Simulation summary

With a collision-limit estimate on CCSD(T)//PBE0-D3(BJ), we obtain for the gas-phase reaction Ga(MeCp)3 → Ga(MeCp)2 + MeCp (remark: not checked against measurements) a log10 of an upper bound on the high-pressure rate constant in s⁻¹ (200 °C) of -6.5, a log10 of an upper bound on the high-pressure rate constant in s⁻¹ (300 °C) of -1.7 and a log10 of an upper bound on the high-pressure rate constant in s⁻¹ (400 °C) of 1.7.

With a collision-limit estimate on PBE0-D3(BJ), we obtain for the gas-phase reaction Zn(CF3)Cl → Zn(CF3) + Cl (remark: not checked against measurements) a log10 of an upper bound on the high-pressure rate constant in s⁻¹ (200 °C) of -30.5, a log10 of an upper bound on the high-pressure rate constant in s⁻¹ (300 °C) of -22.2 and a log10 of an upper bound on the high-pressure rate constant in s⁻¹ (400 °C) of -16.3.

With a collision-limit estimate on r2SCAN-D4//PBE0-D3(BJ), we obtain for the gas-phase reaction SnCl(OiPr)3 → Sn(OiPr)3 + Cl (remark: not checked against measurements) a log10 of an upper bound on the high-pressure rate constant in s⁻¹ (200 °C) of -22.9, a log10 of an upper bound on the high-pressure rate constant in s⁻¹ (300 °C) of -16.0 and a log10 of an upper bound on the high-pressure rate constant in s⁻¹ (400 °C) of -11.2.

Calculations on the gas-phase reaction TaCl4(OtBu) → TaCl4 + OtBu with a collision-limit estimate on ωB97M-V//PBE0-D3(BJ) (remark: not checked against measurements) yield a log10 of an upper bound on the high-pressure rate constant in s⁻¹ (200 °C) of -24.2, a log10 of an upper bound on the high-pressure rate constant in s⁻¹ (300 °C) of -16.5 and a log10 of an upper bound on the high-pressure rate constant in s⁻¹ (400 °C) of -11.2.

With a collision-limit estimate on ωB97M-V//PBE0-D3(BJ), we obtain for the gas-phase reaction Mo(CF3)F5 → MoF5 + CF3 (remark: not checked against measurements) a log10 of an upper bound on the high-pressure rate constant in s⁻¹ (200 °C) of 11.2 and a log10 of an upper bound on the high-pressure rate constant in s⁻¹ (300 °C) of 12.7.

With a collision-limit estimate on PBE0-D3(BJ), we obtain for the gas-phase reaction SnH3Cl → SnH2Cl + H (remark: not checked against measurements) a log10 of an upper bound on the high-pressure rate constant in s⁻¹ (200 °C) of -15.8, a log10 of an upper bound on the high-pressure rate constant in s⁻¹ (300 °C) of -10.1 and a log10 of an upper bound on the high-pressure rate constant in s⁻¹ (400 °C) of -6.0.

With a collision-limit estimate on ωB97M(2)//PBE0-D3(BJ), we obtain for the gas-phase reaction ZnMeCl → ZnCl + Me (remark: not checked against measurements) a log10 of an upper bound on the high-pressure rate constant in s⁻¹ (200 °C) of -17.4, a log10 of an upper bound on the high-pressure rate constant in s⁻¹ (300 °C) of -11.2 and a log10 of an upper bound on the high-pressure rate constant in s⁻¹ (400 °C) of -6.9.

With a collision-limit estimate on ωB97M-V//PBE0-D3(BJ), we obtain for the gas-phase reaction SiF3(NSi2H6) → SiF3 + NSi2H6 (NSi2H6: disilylamido) (remark: not checked against measurements) a log10 of an upper bound on the high-pressure rate constant in s⁻¹ (200 °C) of -37.9, a log10 of an upper bound on the high-pressure rate constant in s⁻¹ (300 °C) of -27.9 and a log10 of an upper bound on the high-pressure rate constant in s⁻¹ (400 °C) of -20.9.

Calculations on the gas-phase reaction Sb(nPr)3 → Sb(nPr)2 + nPr with a collision-limit estimate on ωB97M(2)//PBE0-D3(BJ) (remark: not checked against measurements) yield a log10 of an upper bound on the high-pressure rate constant in s⁻¹ (200 °C) of -6.4, a log10 of an upper bound on the high-pressure rate constant in s⁻¹ (300 °C) of -1.7 and a log10 of an upper bound on the high-pressure rate constant in s⁻¹ (400 °C) of 1.7.

Calculations on the gas-phase reaction Si(NCO)(NMe2)3 → Si(NMe2)3 + NCO with a collision-limit estimate on CCSD(T)//PBE0-D3(BJ) (remark: not checked against measurements) yield a log10 of an upper bound on the high-pressure rate constant in s⁻¹ (200 °C) of -39.3, a log10 of an upper bound on the high-pressure rate constant in s⁻¹ (300 °C) of -29.0 and a log10 of an upper bound on the high-pressure rate constant in s⁻¹ (400 °C) of -21.8.

With a collision-limit estimate on r2SCAN-D4//PBE0-D3(BJ), we obtain for the gas-phase reaction Y(OAc)3 → Y(OAc)2 + OAc (remark: not checked against measurements; the functionals disagree widely) a log10 of an upper bound on the high-pressure rate constant in s⁻¹ (200 °C) of -41.5, a log10 of an upper bound on the high-pressure rate constant in s⁻¹ (300 °C) of -30.8 and a log10 of an upper bound on the high-pressure rate constant in s⁻¹ (400 °C) of -23.3.

Calculations on the gas-phase reaction Sn(OH)2 → Sn(OH) + OH with a collision-limit estimate on r2SCAN-D4//PBE0-D3(BJ) (remark: not checked against measurements) yield a log10 of an upper bound on the high-pressure rate constant in s⁻¹ (200 °C) of -26.1, a log10 of an upper bound on the high-pressure rate constant in s⁻¹ (300 °C) of -18.5 and a log10 of an upper bound on the high-pressure rate constant in s⁻¹ (400 °C) of -13.2.

With a collision-limit estimate on CCSD(T)//PBE0-D3(BJ), we obtain for the gas-phase reaction ZnHEt → ZnH + Et (remark: not checked against measurements) a log10 of an upper bound on the high-pressure rate constant in s⁻¹ (200 °C) of -14.6, a log10 of an upper bound on the high-pressure rate constant in s⁻¹ (300 °C) of -8.9 and a log10 of an upper bound on the high-pressure rate constant in s⁻¹ (400 °C) of -4.9.

Calculations on the gas-phase reaction Cr(CO)5(NCMe) → Cr(CO)4(NCMe) + CO (NCMe: acetonitrile) with a collision-limit estimate on r2SCAN-D4//PBE0-D3(BJ) (remark: not checked against measurements) yield a log10 of an upper bound on the high-pressure rate constant in s⁻¹ (200 °C) of 0.6, a log10 of an upper bound on the high-pressure rate constant in s⁻¹ (300 °C) of 3.8 and a log10 of an upper bound on the high-pressure rate constant in s⁻¹ (400 °C) of 6.1.

Calculations on the gas-phase reaction SbMe2(iBu) → SbMe2 + iBu with a collision-limit estimate on CCSD(T)//PBE0-D3(BJ) (remark: not checked against measurements) yield a log10 of an upper bound on the high-pressure rate constant in s⁻¹ (200 °C) of -6.9, a log10 of an upper bound on the high-pressure rate constant in s⁻¹ (300 °C) of -2.2 and a log10 of an upper bound on the high-pressure rate constant in s⁻¹ (400 °C) of 1.0.

With a collision-limit estimate on ωB97M-V//PBE0-D3(BJ), we obtain for the gas-phase reaction SeMe(OiPr) → SeMe + OiPr (remark: not checked against measurements) a log10 of an upper bound on the high-pressure rate constant in s⁻¹ (200 °C) of -6.0, a log10 of an upper bound on the high-pressure rate constant in s⁻¹ (300 °C) of -1.7 and a log10 of an upper bound on the high-pressure rate constant in s⁻¹ (400 °C) of 1.4.